{"formula": "YPd₂AlGa₂", "sg": "P3̄m1, trigonal", "case": "in the YPd₂ZnGa₂ lattice", "xc": "r2SCAN+SOC", "density of states within about 0.2 eV of the Fermi level [states/eV per atom]": 0.449}
{"formula": "L12 TiPd3", "sg": "Pm-3m", "case": "-1% biaxial strain in the (001) plane", "xc": "WC", "lowest optical phonon at the zone centre (negative if imaginary) [cm⁻¹]": 144.9}
{"formula": "MoPt₂S₆", "sg": "C2/m, monoclinic", "xc": "rVV10", "energy of formation [eV per atom]": -0.4}
{"formula": "CaPdH4", "sg": "Immm", "xc": "DFT (r2SCAN)", "mean electronic relative permittivity": 5.845, "long-wavelength refractive index (mean over directions)": 2.418}
{"formula": "Sr₂Au₃Si", "sg": "Pmm2, orthorhombic", "xc": "DFT (r2SCAN)", "lattice constant a [Å]": 4.153, "lattice constant b [Å]": 4.545, "lattice constant c [Å]": 7.895, "density [g/cm³]": 8.852, "mean distance to the nearest neighbour [Å]": 2.784}
{"formula": "Ti₂HfZn", "sg": "I4/mmm, tetragonal", "xc": "DFT-PBEsol", "resistivity at 300 K [μΩ cm]": 47}
{"formula": "RbB₂NbO₆", "sg": "R3̄, rhombohedral", "xc": "DFT-PBEsol", "lowest optical phonon at the zone centre (negative if imaginary) [cm⁻¹]": 74.67, "mean electronic relative permittivity": 3.686, "long-wavelength refractive index (mean over directions)": 1.920, "birefringence (extraordinary less ordinary index)": -0.364, "measured": "RbB2NbO6 (phase not stated): refractive index 1.802 (at 589 nm, greatest principal value)"}
{"formula": "CsAgC2", "sg": "P4/mmm", "xc": "DFT (r2SCAN)", "mean electron mass [electron masses]": 0.48}
{"formula": "CaMgGe₂Al", "sg": "I4̄m2, tetragonal", "xc": "DFT-PBEsol", "bulk modulus [GPa]": 57}
{"formula": "CaB₂SiO₆", "sg": "R3̄, rhombohedral", "xc": "PET-MAD-S 1.6 (machine-learned potential)", "elastic constant C44 [GPa]": 53.38, "Poisson's ratio (Hill average)": 0.265, "longitudinal speed of sound in a polycrystal [km/s]": 8.879, "transverse speed of sound in a polycrystal [km/s]": 5.019, "elastic Debye temperature [K]": 786.9}
{"formula": "inverse spinel ferroferric oxide", "case": "+3% uniaxial deformation along [001], cell otherwise fixed", "xc": "hybrid DFT (HSE06)", "density of states within about 0.4 eV of the Fermi level [states/eV per atom]": 0.188, "spin polarisation near the Fermi level [%]": -100, "largest spin moment on one atom [μB]": 4.022, "energy relative to the unstrained cell [meV/atom]": 7.299, "uniaxial stress, positive in tension [GPa]": 7.472, "measured": "unstrained Fe3O4 (Fd-3m): ordered moment 3.82 μB (for Fe, A site, polarized neutron diffraction)"}
{"formula": "Lu₂PbI₂", "sg": "R3̄m, rhombohedral", "case": "under biaxial strain of -0.75% in the (0001) plane", "xc": "r2SCAN+D3(BJ)", "lattice constant a [Å]": 4.282, "lattice constant c [Å]": 31.63, "density [g/cm³]": 8.043, "mean distance to the nearest neighbour [Å]": 3.031, "shortest distance from Pb to its first shell of neighbours [Å]": 2.972, "longest distance from Pb to its first shell of neighbours [Å]": 2.972}